DFT results

Task: estimate the r²SCAN+D3(BJ) result for XeCl<sub>4</sub> [I4/m, tetragonal] (under 4 GPa).
Answer: direction-averaged hole mass m<sub>h</sub> (harmonic mean) 1.238 m_0, C11 54.55 GPa, C12 14.62 GPa, C13 6.86 GPa and C33 55.35 GPa

Task: estimate the r²SCAN+rVV10 result for Pb<sub>2</sub>HfTiO<sub>6</sub> [Fm-3m, cubic].
Answer: direction-averaged hole mass m<sub>h</sub> (harmonic mean) 0.463 m_0

Task: estimate the DFT-r2SCAN result for Sn<sub>2</sub>Mg<sub>3</sub>S<sub>4</sub>Se [R3m, rhombohedral].
Answer: direction-averaged hole mass m<sub>h</sub> (harmonic mean) 2.082 m_0

Task: estimate the rVV10 result for C<sub>6</sub>H<sub>2</sub>B<sub>2</sub>Cl<sub>2</sub>Se<sub>4</sub> [P-1, triclinic] (-3% biaxial strain in (001), no Poisson relaxation) (remark: doubtful).
Answer: direction-averaged hole mass m<sub>h</sub> (harmonic mean) 1.927 m_0

Q: What does DFT-PBEsol give for Ga<sub>3</sub>BPAs<sub>2</sub>Sb [P1, triclinic]?
A: The direction-averaged hole mass m<sub>h</sub> (harmonic mean) is 0.127 m_0.

Task: estimate the DFT-r2SCAN result for AlBiO<sub>3</sub> [C2/m, monoclinic] (biaxial ε<sub>∥</sub> = -2%, (001) plane).
Answer: direction-averaged hole mass m<sub>h</sub> (harmonic mean) 1.308 m_0, median optical transition energy E<sub>med</sub> 6.902 eV, E<sub>strained</sub> − E<sub>unstrained</sub> 5.027 meV atom⁻¹ and mean in-plane stress σ<sub>∥</sub> (positive = tensile) -3.104 GPa

Q: What does TM give for Ba<sub>3</sub>AsClBr<sub>2</sub> [P4/mmm, tetragonal]?
A: The direction-averaged hole mass m<sub>h</sub> (harmonic mean) is 0.359 m_0.

Q: What does DFT-r2SCAN give for Ba<sub>2</sub>MgBi<sub>2</sub> [Cmc2<sub>1</sub>, orthorhombic] (uniaxial strain ε = -0.8% along [010])?
A: The direction-averaged hole mass m<sub>h</sub> (harmonic mean) is 0.261 m_0, the E<sub>strained</sub> − E<sub>unstrained</sub> is 0.324 meV atom⁻¹ and the uniaxial stress (tension positive) is -0.271 GPa.

Q: What does r²SCAN+D4 give for C<sub>9</sub>H<sub>3</sub>I<sub>2</sub>NO<sub>2</sub>S [C2/c, monoclinic]?
A: The direction-averaged hole mass m<sub>h</sub> (harmonic mean) is 3.788 m_0.

Task: estimate the DFT-r2SCAN result for Al3Cu3SeS5 [P31m] (remark: doubtful).
Answer: direction-averaged hole mass m<sub>h</sub> (harmonic mean) 1.218 m_0

Q: What does DFT-PBEsol give for Ge<sub>2</sub>TeS<sub>3</sub> [C2, monoclinic] (uniaxial [010] strain of +1%, laterally clamped) (remark: doubtful)?
A: The direction-averaged hole mass m<sub>h</sub> (harmonic mean) is 1.119 m_0.

Task: estimate the DFT-r2SCAN result for VS<sub>2</sub>H [R3m, rhombohedral].
Answer: direction-averaged hole mass m<sub>h</sub> (harmonic mean) 2.365 m_0

Task: estimate the DFT (LDA) result for ZrSSe [Pmn2<sub>1</sub>, orthorhombic].
Answer: direction-averaged hole mass m<sub>h</sub> (harmonic mean) 0.271 m_0

Q: What does r²SCAN+D3(BJ) give for ZrSn2Se6 [P-3m1]?
A: The direction-averaged hole mass m<sub>h</sub> (harmonic mean) is 0.312 m_0, the isotropic shear modulus μ (Hill approximation) is 21.01 GPa, the Young's modulus (Voigt–Reuss–Hill average) is 52.07 GPa, the C11 is 114.4 GPa and the C12 is 28.15 GPa.

Task: estimate the DFT (LDA) result for Rb<sub>2</sub>Sb<sub>2</sub>TeSe<sub>3</sub> [P1, triclinic] (remark: doubtful).
Answer: direction-averaged hole mass m<sub>h</sub> (harmonic mean) 2.059 m_0

Task: estimate the DFT-PBEsol result for Cd<sub>3</sub>ZnSe<sub>2</sub>Te<sub>2</sub> [R3m, rhombohedral] (remark: doubtful: the gap is so narrow that the bands may be inverted).
Answer: direction-averaged hole mass m<sub>h</sub> (harmonic mean) 0.124 m_0

Q: What does DFT-PBEsol give for lead zirconate [R-3c, rhombohedral] (+3% [1-100]/[0001] shear strain)?
A: The direction-averaged hole mass m<sub>h</sub> (harmonic mean) is 0.743 m_0, the median optical transition energy E<sub>med</sub> is 5.939 eV, the E<sub>strained</sub> − E<sub>unstrained</sub> is 1.089 meV atom⁻¹ and the τ<sub>shear</sub> is 1.348 GPa.

Q: What does DFT-r2SCAN give for Pb<sub>4</sub>STe<sub>3</sub> [R-3m, rhombohedral] (biaxial ε<sub>∥</sub> = -1.5%, (0001) plane)?
A: The direction-averaged hole mass m<sub>h</sub> (harmonic mean) is 0.144 m_0, the E<sub>strained</sub> − E<sub>unstrained</sub> is 3.180 meV atom⁻¹ and the mean in-plane stress σ<sub>∥</sub> (positive = tensile) is -1.040 GPa.

Q: What does DFT-PBEsol give for K2CaPbBr6 [Fm-3m]?
A: The direction-averaged hole mass m<sub>h</sub> (harmonic mean) is 1.002 m_0 and the median optical transition energy E<sub>med</sub> is 6.468 eV.

Q: What does DFT (LDA) give for C18H12P4 [P-1] (at 1 GPa)?
A: The direction-averaged hole mass m<sub>h</sub> (harmonic mean) is 1.024 m_0.

Task: estimate the DFT-r2SCAN result for wurtzite CdS [P63mc] (+1% uniaxial strain along [1-100], other dimensions held).
Answer: direction-averaged hole mass m<sub>h</sub> (harmonic mean) 0.455 m_0, E<sub>strained</sub> − E<sub>unstrained</sub> 0.422 meV atom⁻¹ and uniaxial stress (tension positive) 0.848 GPa
Measurements on unstrained CdS (P63mc) find a hole mass of 0.8 m_e (300 K).

Task: estimate the SOGGA11 result for C<sub>8</sub>H<sub>14</sub>O<sub>4</sub> [P1, triclinic] (under 1.5 GPa) (remark: doubtful).
Answer: direction-averaged hole mass m<sub>h</sub> (harmonic mean) 4.791 m_0

Q: What does rev-vdW-DF2 give for InB<sub>3</sub>N<sub>4</sub> [Cm, monoclinic] (remark: doubtful: the gap is so narrow that the bands may be inverted)?
A: The direction-averaged hole mass m<sub>h</sub> (harmonic mean) is 0.357 m_0.

Q: What does DFT-PBEsol give for Ta<sub>4</sub>Ir<sub>5</sub>P<sub>5</sub> [I-4, tetragonal] (under 2 GPa)?
A: The direction-averaged hole mass m<sub>h</sub> (harmonic mean) is 2.309 m_0.

Q: What does TPSS give for Sr<sub>2</sub>MoO<sub>5</sub> [I4mm, tetragonal] (remark: doubtful)?
A: The direction-averaged hole mass m<sub>h</sub> (harmonic mean) is 4.627 m_0.

Task: estimate the DFT-PBEsol result for OsTlBr<sub>6</sub> [R-3m, rhombohedral] (uniaxial [11-20] strain of +1.5%, laterally clamped) (remark: doubtful).
Answer: direction-averaged hole mass m<sub>h</sub> (harmonic mean) 1.226 m_0

Q: What does DFT-PBEsol give for Mg2ZrTiO6 [R3] (+2.4% biaxial strain in the (11-20) plane)?
A: The direction-averaged hole mass m<sub>h</sub> (harmonic mean) is 1.867 m_0, the E<sub>strained</sub> − E<sub>unstrained</sub> is 10.14 meV atom⁻¹ and the mean in-plane stress σ<sub>∥</sub> (positive = tensile) is 6.327 GPa.

Q: What does r²SCAN+D3(BJ) give for C<sub>8</sub>H<sub>6</sub>S<sub>2</sub> [P2<sub>1</sub>/c, monoclinic] (uniaxial strain ε = -0.75% along [001]) (remark: doubtful)?
A: The direction-averaged hole mass m<sub>h</sub> (harmonic mean) is 4.215 m_0.

Q: What does DFT-PBEsol give for GaAl5P4Sb2 [Cm]?
A: The direction-averaged hole mass m<sub>h</sub> (harmonic mean) is 0.282 m_0.

Task: estimate the PBEsol+D3(BJ) result for CdHgZn<sub>2</sub>S<sub>4</sub> [Ama2, orthorhombic].
Answer: direction-averaged hole mass m<sub>h</sub> (harmonic mean) 0.258 m_0

Task: estimate the AM05 result for 3C-silicon carbide [F-43m, cubic] (biaxial ε<sub>∥</sub> = +1%, (111) plane).
Answer: direction-averaged hole mass m<sub>h</sub> (harmonic mean) 0.513 m_0, E<sub>strained</sub> − E<sub>unstrained</sub> 3.564 meV atom⁻¹ and mean in-plane stress σ<sub>∥</sub> (positive = tensile) 5.692 GPa
As measured, unstrained SiC (3C, F-43m) has a hole mass of 0.45 m_e.

Task: estimate the GLLB-SC result for AsGaCl6 [R-3].
Answer: direction-averaged hole mass m<sub>h</sub> (harmonic mean) 1.579 m_0